DFT results

- AlNaF4 (C2, no. 5), anion: F: r2SCAN hydrolysis energy (forming HF) 0.45 eV per H₂O